Task: estimate the DFT-PBEsol result for K<sub>2</sub>NbO<sub>6</sub>Ta (Pm) (-1.5% biaxial strain in the (001) plane).
Answer: maximum distance from K to its first-shell neighbors 2.932 Å and lattice strain Δd/d<sub>0</sub> of the (001) planes 1.721 %